First-principles data

| formula | space group | system | functional | remark | result |
|---|---|---|---|---|---|
| V12MnSn3 | Pmmm | - | r2SCAN | - | principal EFG component Vzz at the Mn site -1.53 ×10²¹ V/m²; EFG asymmetry parameter η at the Mn site 0.21; absolute value of the nuclear quadrupole coupling constant of manganese 12.2 MHz; maximum manganese nuclear quadrupole resonance (NQR) frequency 3.64 MHz |
| Tm4Mn4Sn7 | I4/mmm | - | r2SCAN | - | principal EFG component Vzz at the Mn site -1.29 ×10²¹ V/m²; EFG asymmetry parameter η at the Mn site 0.30; absolute value of the nuclear quadrupole coupling constant of manganese 10.3 MHz; maximum manganese nuclear quadrupole resonance (NQR) frequency 3.05 MHz |
| K3V(PO4)2 | P-3m1 | - | r2SCAN+U | - | principal EFG component Vzz at the V site 7.80 ×10²¹ V/m²; EFG asymmetry parameter η at the V site 0.09; absolute value of the nuclear quadrupole coupling constant of vanadium 9.80 MHz; maximum vanadium nuclear quadrupole resonance (NQR) frequency 2.10 MHz; principal EFG component Vzz at the P site -3.16 ×10²¹ V/m²; EFG asymmetry parameter η at the P site 0.00 |
| (C4N2S6F4)(AsF6)2 | P-1 | - | r2SCAN+rVV10 | - | principal EFG component Vzz at the As site -1.27 ×10²¹ V/m²; EFG asymmetry parameter η at the As site 0.82; absolute value of the nuclear quadrupole coupling constant of arsenic 9.57 MHz; maximum arsenic nuclear quadrupole resonance (NQR) frequency 5.30 MHz; principal EFG component Vzz at the N site -7.38 ×10²¹ V/m²; EFG asymmetry parameter η at the N site 0.31 |
| RbGaS2 | C2/c | - | r2SCAN+rVV10 | - | ΔEf -1.26 eV per atom |
| Na3B3O5(OH)2 | Pnma | - | r2SCAN | - | electron DOS mass mde 0.58 m0; CB effective density of states at 300 K 1.1e+19 cm⁻³; spacing of the two lowest CBs 0.88 eV; hole effective mass 10 m0; mh* (DOS) 14 m0; effective density of states in the valence band at 300 K 1.3e+21 cm⁻³ |
| RhPt2Zn | P4/mmm | - | r2SCAN | - | mean imaginary part of the interband dielectric function from 800 to 2500 nm 51 |
| Ca8In2SiN4 | Ibam | - | r2SCAN | - | V/N 22.6 Å3/atom |
| PaO2Br | Cmcm | - | r2SCAN shifted to the HSE06 gap + spin-orbit coupling | - | refractive index n (λ → ∞) 2.05; ion-clamped dielectric constant 4.20; refractive index n (λ = 589 nm) 2.12; optical anisotropy Δn in the long-wavelength limit 0.114; birefringence at a wavelength of 589 nm 0.154; Abbe number 19 |
| FeAl2B2 | P4/mbm | - | r2SCAN | - | ΘCW 81 K |
| MgIrTlH6 | P312 | - | r2SCAN | - | effective mass of electrons in the (001) plane 0.51 m0; electron mass parallel to the c-axis 0.45 m0 |
| Mg4NiIn | Immm | - | r2SCAN | - | absolute value of the nuclear quadrupole coupling constant of indium 77.7 MHz; maximum indium nuclear quadrupole resonance (NQR) frequency 12.0 MHz |
| Na2SrGeS4 | R3c | - | r2SCAN | - | dE_g/dP 40.6 meV/GPa; calculated volume deformation potential of the band gap aV -1.31 eV; calculated logarithmic volume derivative of the minimum direct bandgap -1.31 eV; bulk modulus of elasticity 32.2 GPa |
| Ba2BeNpSe5 | Cmc21 | - | r2SCAN+rVV10 | - | average QTAIM atomic volume of Ba 26.6 Å3; average QTAIM atomic volume of Be 2.8 Å3; average QTAIM atomic volume of Np 20.3 Å3; average QTAIM atomic volume of Se 35.8 Å3 |
| K2SeBr6 | P4/mnc | - | r2SCAN+rVV10 | - | VB1–VB2 splitting 0.00 eV |
| Bi2SbSe4 | C2/m | antimony-121 Mössbauer spectra | r2SCAN+rVV10 | - | Sb isomer shift δ (vs. InSb) -6.70 mm/s; Sb quadrupole coupling constant 11.26 mm/s; principal EFG component Vzz at the Sb site -25.7 ×10²¹ V/m²; EFG asymmetry parameter η at the Sb site 0.03 |
| Pt6BBi2 | C2/m | - | r2SCAN | - | imaginary part of the dielectric constant due to interband transitions at 3 eV 18; imaginary part of the dielectric constant due to interband transitions at 5 eV 9.5 |
| NbNi2P2 | P-3m1 | - | r2SCAN | - | mean imaginary part of the interband dielectric function from 800 to 2500 nm 19 |
| AuZnGe | F-43m | - | r2SCAN | - | average QTAIM atomic volume of Au 23.3 Å3; average QTAIM atomic volume of Zn 14.0 Å3; average QTAIM atomic volume of Ge 18.8 Å3 |
| Fe2B2O5 | P-1 | - | r2SCAN+U | - | average QTAIM atomic volume of Fe 9.9 Å3; average QTAIM atomic volume of B 1.5 Å3; average QTAIM atomic volume of O 13.7 Å3 |
| SrMgSn6 | Amm2 | - | r2SCAN | - | ΔEf -0.14 eV per atom |
| IrPt2Al3 | P4/mmm | - | r2SCAN | - | worst-axis ρ0λ 14.5 ×10⁻¹⁶ Ω m² |
| Ac2MgGeO6 | P4/mmm | - | r2SCAN shifted to the HSE06 gap | - | refractive index n (λ → ∞) 2.01; ion-clamped dielectric constant 4.04; refractive index n (λ = 589 nm) 2.04; optical anisotropy Δn in the long-wavelength limit 0.011; birefringence at a wavelength of 589 nm 0.012; Abbe number 50 |
| BaMnF6 | Fm-3m | - | HSE06 | - | calculated band gap 5.81 eV |
| Cs2CrTe3O12 | R-3m | - | r2SCAN | - | Bader partial charge averaged over Cs sites 0.91 e; Bader partial charge averaged over Cr sites 2.15 e; Bader partial charge averaged over Te sites 3.48 e; Bader partial charge averaged over O sites -1.20 e |
| TmHBrCl | P63mc | - | r2SCAN+rVV10 | 4f levels left out | distance to the convex hull 2 meV atom⁻¹; ρ 5.97 g/cm3 |
| EuNi2Sb2 | I4/mmm | - | r2SCAN | - | principal EFG component Vzz at the Eu site -2.44 ×10²¹ V/m²; EFG asymmetry parameter η at the Eu site 0.00; absolute value of the nuclear quadrupole coupling constant of europium 53.2 MHz; maximum europium nuclear quadrupole resonance (NQR) frequency 16.0 MHz; principal EFG component Vzz at the Ni site 0.60 ×10²¹ V/m²; EFG asymmetry parameter η at the Ni site 0.00 |
| NiSbTe3 | C2/m | antimony-121 Mössbauer spectra | r2SCAN+rVV10 | - | Sb isomer shift δ (vs. InSb) -4.15 mm/s; Sb quadrupole coupling constant 5.06 mm/s; principal EFG component Vzz at the Sb site -11.5 ×10²¹ V/m²; EFG asymmetry parameter η at the Sb site 0.57 |
| Fr4H3F | Pm-3m | - | r2SCAN+rVV10 | - | VB1–VB2 splitting 0.00 eV |
| NdMo6S8 | R-3 | - | r2SCAN | - | Nd-5d N(EF) per eV per Nd atom 0.15; Mo-4d N(EF) per eV per Mo atom 0.68; S-3p N(EF) per eV per S atom 0.18 |
| La3FeAlS7 | P63 | - | HSE06 | - | calculated band gap 2.64 eV |
| La3Co2Si4 | C2/m | - | r2SCAN | - | worst-axis ρ0λ 43.0 ×10⁻¹⁶ Ω m² |